Relaxed structures from a DFT study of B on C's site next to Ge on Si's site in SiC (P63mc); 4H polytype, on the hexagonal site of Si and the quasi-cubic site of C

They can include metastable forms, forms that only their symmetry keeps from distorting, and reference structures, such as a clean host or a free molecule. Many lattices were held, and may come from another functional. Learned potentials proposed many of the starting structures, and made any amorphous part.

A supercell with the defect (1 B, 79 C, 1 Ge and 79 Si atoms, net moment 1 μB), relaxed in HSE06:
160
Lattice="-6.1558 10.6622 0 7.6948 -2.6655 -10.0772 -12.3116 -5.3311 0" pbc="T T T"
B -6.235 -5.336 -8.237
C -2.99 -5.289 -8.211
C -7.699 -2.677 -8.193
C -4.594 -2.65 -8.185
C -1.524 -2.652 -8.188
C 1.536 -2.666 -8.189
C 4.595 -2.691 -8.188
C -9.233 -0.009 -8.192
C -6.155 -0.004 -8.188
C -3.078 0.006 -8.189
C -0.015 0.005 -8.19
C 3.025 -0.003 -8.19
C -10.781 2.608 -8.216
C -7.694 2.669 -8.186
C -4.618 2.662 -8.187
C -1.539 2.666 -8.189
C 1.54 2.667 -8.188
C -6.133 5.333 -8.188
C -3.077 5.321 -8.189
C -0.001 5.327 -8.187
Si 0.005 -3.553 -7.558
Si -3.051 -3.536 -7.554
Si -7.688 -0.886 -7.551
Si -4.608 -0.877 -7.556
Si -1.541 -0.881 -7.559
Si 1.513 -0.89 -7.56
Si -9.223 1.772 -7.552
Si -6.156 1.775 -7.558
Si -3.077 1.779 -7.56
Si -0.002 1.778 -7.561
Si 3.071 1.764 -7.555
Si -7.662 4.45 -7.557
Si -4.609 4.438 -7.559
Si -1.539 4.44 -7.56
Si 1.535 4.44 -7.557
Si -3.088 7.095 -7.559
Si -0.016 7.102 -7.556
Ge -4.564 -6.194 -7.521
Si -6.122 -3.495 -7.511
Si 4.543 -0.912 -7.535
C -9.233 -3.559 -5.66
C -3.075 -3.555 -5.657
C -10.774 -0.889 -5.664
C -7.697 -0.89 -5.661
C -4.619 -0.889 -5.663
C -1.542 -0.888 -5.664
C 1.531 -0.891 -5.663
C -12.315 1.783 -5.661
C -9.236 1.778 -5.662
C -6.161 1.773 -5.666
C -3.08 1.777 -5.666
C -0.001 1.777 -5.666
C -7.692 4.443 -5.66
C -4.618 4.44 -5.664
C -1.54 4.443 -5.666
C -6.157 7.107 -5.662
C -3.083 7.105 -5.664
C -7.719 -6.23 -5.632
C -6.151 -3.54 -5.635
C -10.757 4.442 -5.571
Si -6.17 -5.334 -5.026
Si -7.7 -2.665 -5.029
Si -4.608 -2.661 -5.024
Si -1.536 -2.664 -5.037
Si -9.237 0 -5.039
Si -6.156 -0.001 -5.038
Si -3.079 0.001 -5.043
Si -0.001 0 -5.043
Si 3.067 -0.004 -5.027
Si -10.774 2.658 -5.017
Si -7.695 2.667 -5.038
Si -4.62 2.663 -5.046
Si -1.539 2.667 -5.046
Si 1.54 2.664 -5.044
Si -9.219 5.338 -5.009
Si -6.152 5.332 -5.038
Si -3.078 5.332 -5.045
Si -0.002 5.335 -5.044
Si -4.617 7.996 -5.04
Si -1.548 7.993 -5.029
C -10.768 -2.667 -3.158
C -12.31 0.004 -3.158
C -9.234 0.001 -3.151
C -3.083 -0.003 -3.159
C 0.003 -0.002 -3.157
C -7.696 2.666 -3.15
C -4.624 2.661 -3.162
C -1.539 2.665 -3.159
C -3.077 5.334 -3.16
C -4.615 7.996 -3.15
C -9.239 -5.33 -3.139
C -7.695 -2.666 -3.145
C -4.612 -2.665 -3.141
C -6.157 -0.002 -3.15
C -13.852 2.66 -3.141
C -10.773 2.66 -3.134
C -12.316 5.332 -3.137
C -9.224 5.336 -3.129
C -6.154 5.332 -3.148
C -7.692 7.997 -3.149
Si -10.775 -4.44 -2.519
Si -7.698 -4.442 -2.512
Si -12.304 -1.773 -2.538
Si -9.23 -1.775 -2.522
Si -6.153 -1.777 -2.517
Si -3.074 -1.776 -2.516
Si -13.849 0.884 -2.52
Si -10.772 0.885 -2.514
Si -7.694 0.889 -2.52
Si -4.616 0.889 -2.523
Si -1.54 0.881 -2.54
Si -15.389 3.554 -2.516
Si -12.313 3.552 -2.513
Si -9.232 3.554 -2.514
Si -6.156 3.554 -2.522
Si -3.088 3.557 -2.544
Si -10.771 6.22 -2.513
Si -7.687 6.223 -2.51
Si -4.613 6.219 -2.522
Si -6.153 8.884 -2.524
C -12.295 -1.771 -0.657
C -1.54 0.869 -0.66
C -3.1 3.562 -0.667
C -10.773 -4.439 -0.622
C -9.222 -1.772 -0.631
C -6.15 -1.776 -0.623
C -13.847 0.884 -0.622
C -10.77 0.887 -0.619
C -7.692 0.891 -0.625
C -4.616 0.889 -0.627
C -15.387 3.554 -0.62
C -12.312 3.552 -0.619
C -9.234 3.555 -0.621
C -6.159 3.555 -0.626
C -13.85 6.221 -0.618
C -10.772 6.218 -0.619
C -7.689 6.221 -0.617
C -4.612 6.219 -0.624
C -9.231 8.884 -0.622
C -6.151 8.88 -0.631
Si -1.547 2.668 -0.078
Si -10.763 -2.656 -0.016
Si -7.689 -2.664 -0.002
Si -12.309 -0.008 -0.005
Si -9.229 0.001 -0.002
Si -6.154 0 -0.002
Si -3.078 0.002 -0.002
Si -0.005 -0.003 -0.021
Si -13.851 2.661 -0.002
Si -10.773 2.664 -0.001
Si -7.697 2.666 -0.002
Si -4.62 2.665 -0.005
Si -15.391 5.332 -0.001
Si -12.312 5.329 0
Si -9.232 5.331 -0.001
Si -6.152 5.329 -0.001
Si -3.075 5.32 -0.013
Si -10.77 7.995 -0.001
Si -7.693 7.997 0
Si -4.615 7.994 -0.008
